| compound | space group | system | theory | remark | result |
|---|---|---|---|---|---|
| SiCl4 adsorbed on α-cristobalite SiO2(101) with 4.9 Cl per nm² | - | coverage 0.61 per nm², intact | r2SCAN+rVV10 | - | net Bader charge on the adsorbate 0.00 e; vacuum level shift on adsorption -0.01 eV |
| exchange reaction TaF₅(g) + SiH(CH₃)₃(g) → TaHF₄(g) + SiF(CH₃)₃(g) | - | - | PW6B95-D3(BJ)//ωB97X-D3(BJ) | not checked against measurements | reaction enthalpy at 298 K 16.4 kJ/mol |
| amorphous InGaO_x (In/Ga = 3/1) | - | In atom (bonded to 6 O; 3.20 Å from the defect) at interstitial H (charge +1; as a hydroxyl; nearest metals In at 2.5 Å, In at 2.7 Å, In at 2.7 Å, In at 2.9 Å and In at 3.2 Å) | r²SCAN | not checked against measurements; a learned potential made the glass; without the cell's charged background, about 0.2 eV higher per unit of positive charge; with the core hole its sign may differ | initial-state In 1s binding-energy shift (relative to its element's mean in the defect-free film) 0.20 eV; initial-state In 1s binding-energy shift (relative to the same atom without the defect) 0.12 eV |
| oxygen vacancy near the a-SiO₂/a-InGaZnO₄ interface | - | 2.2 Å into the amorphous InGaZnO4 from interface 2, at a site bonded to 1 Ga + 2 Zn | HSE | one site in one model | net spin moment (charge state 0) 0.00 μB; shortest distance across the vacancy, Zn-Zn (charge state 0) 2.59 Å |
| molybdenum disilicide (MoSi₂) | I4/mmm | C11b structure, under a constant hydrostatic pressure of 4 GPa, in tension along [100], other stresses relaxed, stress and strain counted from the hydrostatic state | r²SCAN | past the first instability in r2SCAN | lowest phonon frequency (over a small supercell's wavevectors without the translations, negative if imaginary, at 15% tensile strain) -1.00 THz |
| oxygen vacancy near the a-Al₂O₃/a-InGaZnO₄ interface | - | 0.2 Å into the amorphous InGaZnO4 from interface 1, at a site bonded to 1 Al + 1 Ga + 1 Zn | HISS | one site in one model; a metastable level in HSE06; the glass itself may hold the carrier; the same calculation in HSE06 missed its lab check | transition level above valence band of amorphous InGaZnO4 (+1/0) 2.70 eV |
| aqueous-phase reaction of SiH₂(NH₂)–NHSiH₃ (hydrogen-rich nitride or polysilazane cluster model) with HF plus H₃O⁺ that breaks the Si–N bond | - | 3 further explicit waters, etchant at 1 mol/L, its parts already together, associative path | ωB97M-V/SMD//B3LYP-D4 | this method missed its lab check; in ωB97M-V/SMD it lies below a neighboring minimum, so is no barrier from that side | Gibbs energy of the fourth transition state relative to the separated reactants (H transfer, 25 °C) -73.4 kJ/mol |
| amorphous HfO2 on amorphous InGaZnO4 | - | model's 3 O atoms bonded to three Ga in the amorphous InGaZnO4 in a stack | PBEsol on HSE06 geometries | atoms' shifts narrowly missed their lab check; one small model of the interface | mean initial-state O 1s binding-energy shift (relative to the mean line inside the amorphous InGaZnO4) 0.29 eV; lowest initial-state O 1s binding-energy shift (relative to the mean line inside the amorphous InGaZnO4) -0.01 eV; highest initial-state O 1s binding-energy shift (relative to the mean line inside the amorphous InGaZnO4) 0.77 eV |
| gas-phase ion-pair dissociation e⁻ + MoH₂F₄ → MoH₂F₃⁺ (rearranged) + F⁻ + e⁻ | - | - | B2GP-PLYP-D3(BJ)//ωB97X-D3(BJ) | not checked against measurements | thermochemical threshold energy at 0 K 9.05 eV |
| H-loss channel forming RhCl₂⁻ in DEA to gaseous RhHCl₂ | - | - | PBE0-D3(BJ)//ωB97X-D3(BJ) | not checked against measurements; a ground state's spin is unsure | thermochemical threshold energy at 0 K -0.91 eV |
| the gas-phase reaction TaHF4 → TaF4 + H | - | - | ωB97M(2)//PBE0-D3(BJ) | not checked against measurements | bond dissociation enthalpy at 298 K 288.3 kJ/mol |
| alpha-gallium nitride | - | pair made of H in an interstitial position and Al incorporated on the Ga sublattice (Hᵢ–Al_Ga), charge -1, atom: Al with 1 H at 1.76 Å and 4 N at 1.92 to 1.99 Å, part of the defect | r²SCAN | - | Bader charge of Al (ground state) 2.42 e |
| a-InGaZnO (In:Ga:Zn = 1:1:2) | - | Zn atom (bonded to 4 O at 1.91 to 2.12 Å), defect-free, quenched sample 3 | HSE06 on r2SCAN geometries | such values missed their lab check; a learned potential made the glass; the sign means little, as η is near 1 | quadrupole coupling C_Q of ⁶⁷Zn -17.6 MHz |
| an extra La atom in amorphous sp²-bonded BN | - | charge +1, Fermi level at mid-gap, mean over cells' lowest sites | DD-PBE0 on r2SCAN geometries | not checked against measurements; the glass is a bond-switching model; the glass settled further in some cells | solution energy (against a free La atom) -7.17 eV |
| IrAl | Pm-3m | randomly placed Ir atoms on Al sites, 11.8 per 100 lattice sites, or 24% of the Al sites | GGA-PBEsol | a cell changed shape, which a film might not allow | typical distance from Al to the nearest Al 2.82 Å; typical distance from Al to the nearest Ir 2.54 Å; typical distance from Ir to the nearest Ir 2.67 Å |
| gas-phase dissociative ionization e⁻ + GeH2MeCl → GeH2Me + Cl⁺ + 2 e⁻ | - | - | CCSD(T)//ωB97X-D3(BJ) | not checked against measurements | thermochemical threshold energy at 0 K 17.14 eV |
| the gas-phase dissociation Rh(Me-amd)(CO)⁻ → Rh(CO)⁻ + Me-amd | - | Me-amd: N,N'-dimethylacetamidinato | ωB97M-V//ωB97X-D3(BJ) | not checked against measurements | dissociation energy at 0 K 3.21 eV |
| gaseous BeCl | - | name: beryllium monochloride | ωB97M-V//ωB97X-D3(BJ) | - | change in the cation's energy on relaxing from the neutral's geometry -0.10 eV; change in the anion's energy on relaxing from the neutral's geometry -0.08 eV |
| β-Si₃N₄(0001) (6.0 NH₂/nm², 6.0 NH/nm²) | - | N atom (bonded to H, and to N of the surface; accepting 2 H bonds from N) of intact adsorbed NH, coverage 0.67 per nm² | r2SCAN ΔSCF on r2SCAN+rVV10 geometries | not checked against measurements; at best metastable, as a reacted form is lower | core-level N 1s binding-energy shift (relative to N bonded to 3 H in gaseous NH3) -3.95 eV; initial-state part of the N 1s shift (relative to N bonded to 3 H in gaseous NH3) -1.29 eV; final-state (screening) part of the N 1s shift (relative to N bonded to 3 H in gaseous NH3) -2.66 eV |
| unsupported (001) nanosheet of 7 cation layers taken from the Pbcn polymorph of TiO₂ (isostructural with α-PbO₂) | - | indexed on a 4.5 × 5.5 × 4.9 Å cell, bare | one-shot HSE06 on r2SCAN+rVV10 orbitals and geometries | this method missed its lab check; the k-mesh can miss a band edge | ionisation energy (from the bulk band edge, mean of both faces) 8.09 eV |
| a-HfO₂ (6.7 OH/nm²) | - | reaction O-H* + WCl5 → O-WCl4* + HCl, 1.19 nm² cell, gas at 10 Pa | transition-state theory on ωB97M-V//r2SCAN+rVV10 | r2SCAN+rVV10 missed its lab check on sticking probabilities; a higher saddle may lie on the way; includes a rearrangement of the surface; one patch of a glass that a learned potential made; other bonds change too; the saddle may be that of another motion; with estimated vibrations | log10 of the net rate per site in s⁻¹, ignoring competing reactions (150 °C) 0.8; log10 of the net rate per site in s⁻¹, ignoring competing reactions (250 °C) 3.2; log10 of the net rate per site in s⁻¹, ignoring competing reactions (350 °C) 4.0; log10 of the net rate per site in s⁻¹, ignoring competing reactions (450 °C) 4.0 |
| gas-phase reaction Hf(N(CH3)2)3Cp + SiH(NH2)3 → HfH(N(CH3)2)2Cp + Si(NH2)3(N(CH3)2) | - | second reactant: a molecular model of a hydride on nitride; surface modeled: silicon nitride | transition-state theory with Eckart tunneling on ωB97M-V//ωB97X-D3(BJ) | not checked against measurements | log10 of the rate constant in cm³ molecule⁻¹ s⁻¹ (100 °C, high-pressure limit) -21.5; log10 of the rate constant in cm³ molecule⁻¹ s⁻¹ (200 °C, high-pressure limit) -20.7; log10 of the rate constant in cm³ molecule⁻¹ s⁻¹ (300 °C, high-pressure limit) -20.2; log10 of the rate constant in cm³ molecule⁻¹ s⁻¹ (400 °C, high-pressure limit) -19.8 |
| NbSi2 | P6222 | free-standing 0.22 nm thick (0001) film, 1 atomic layer | PBEsol on rescaled r2SCAN geometries | another spin state competes | density of states at the Fermi level 2.95 states/(eV atom) |
| Ru | P63/mmc | step along [0001] on the (10-10) surface, unreconstructed, terrace ending in a close pair of planes, one layer high, from the vicinal (2-1-10) surface with terraces 4.0 Å wide, lowest-energy edge termination in PBEsol, whose least coordinated atom is Ru with 7 neighbours | GGA-PBEsol | the same calculation in r2SCAN+rVV10 missed its lab check | step formation energy per period 1146 meV; step formation energy per length 270.5 meV/Å |
| a-InGaZnO (In:Ga:Zn = 4:2:3) | - | Ga atom (bonded to 5 O; 3.64 Å from the defect) at interstitial H (charge -1; as a hydroxyl; nearest metals Zn at 2.5 Å, In at 2.7 Å, In at 2.7 Å, In at 2.9 Å and Ga at 3.1 Å) | LAK on r2SCAN geometries | such values missed their lab check; a learned potential made the glass; it may ionize in a larger cell; metals trap two of the electrons, and in HSE06 such forms are almost never as stable as charge +1; the sign means little, as η is near 1 | quadrupole coupling C_Q of ⁷¹Ga -11.5 MHz |
| H at an interstitial site in amorphous Ga-Zn oxide (Ga:Zn = 5:1 at. ratio) | - | 174-atom sample no. 2, Fermi level at the conduction band minimum, against ½H2 | HISS | a learned potential made the glass; not checked against measurements | formation energy at the most stable site (charge +1) 0.36 eV; formation energy at the most stable site (charge -1, counting only the hydride at -1) -0.17 eV |
| thermal ALD of CuAl2 on Al-terminated θ-CuAl2(001) from Cu(P(CH3)3)(acac), then AlCl3, then H2 | - | doses: 10 Pa for 2 s then 100 Pa for 10 s then 100 Pa for 10 s, with 5 s purges, acac: acetylacetonate | a mean-field microkinetic model on r2SCAN+rVV10//rev-vdW-DF2 (worse than guessing on published processes) | this model missed its lab check; the precursor already loosens a ligand as it lands; the model has no sink for the precursor's carbon, so any that stays limits growth; saturation is unsure, as dense layers rebuild the surface; no growth of CuAl2, with solid Al2O3 favoured; that may be false, as this functional puts deposition too far uphill | net Al growth per cycle (400 °C) 0.00 atoms/nm²; net Cu growth per cycle (400 °C) 0.00 atoms/nm² |
| gaseous RhH(CO) | - | name: carbonylhydridorhodium | B2GP-PLYP-D3(BJ)//ωB97X-D3(BJ) | not checked against measurements | vertical ionization energy 8.39 eV; adiabatic ionization energy 8.34 eV; adiabatic electron affinity 1.34 eV; anion vertical detachment energy 2.47 eV |
| a-Al₂O₃ (OH coverage 7.2 nm⁻²) after O-H(surf) + Ru(PhEt)(Et-chd)(g) → O-Ru(PhEt)(Et-chd·H)(surf) | - | reaction Ru(PhEt)(Et-chd·H)* + H2 → RuH(PhEt)* + Et-chd·H2, 1.11 nm² cell | HSE06-D3(BJ)//r2SCAN+rVV10 | not checked against measurements; a higher saddle may lie on the way; a lower path may exist; its electronic state is in doubt; one patch of a glass that a learned potential made; the slab has a lower form | activation barrier (from the adsorbed state) 1.52 eV; transition-state energy (relative to the separated reactants) 1.39 eV |
| aqueous cleavage of the Si-H bond of Si(OSiH3)3-H (a cluster model of silicon's native oxide) by water (helped by NH3) | - | 3 further explicit waters, etchant at 1 mol/L, associative path | PBE0-D3(BJ)/SMD//B3LYP-D4 | this method missed its lab check | Gibbs energy of the reactant complex relative to the separated reactants (25 °C) 35.2 kJ/mol; Gibbs energy of the first transition state relative to the separated reactants (Si-O forms and H transfer, 25 °C) 56.5 kJ/mol; Gibbs energy of the intermediate relative to the separated reactants (adduct, 25 °C) 38.8 kJ/mol; Gibbs energy of the second transition state relative to the separated reactants (Si-H breaks and H transfer, 25 °C) 73.6 kJ/mol; Gibbs energy of the product complex relative to the separated reactants (25 °C) -57.1 kJ/mol |
| O⁻ formation from gaseous GaOBr by electron-induced ion-pair dissociation, leaving GaBr⁺ | - | - | PBE0-D3(BJ)//ωB97X-D3(BJ) | not checked against measurements | thermochemical threshold energy at 0 K 11.13 eV |
| bare wurtzite ZnO(10-10) | - | ordered monolayer of the phosphonic acid C18H39O3P (R-PO(OH)2 → RPO3H* + H*, R = octadecyl, H* on a surface anion), 2.98 molecules per nm², 1 per cell | optB88-vdW on rev-vdW-DF2 geometries | this kind of calculation missed its lab check; such changes were mostly too negative | change in work function on coating (the step in the vacuum level, with no band bending) -0.56 eV |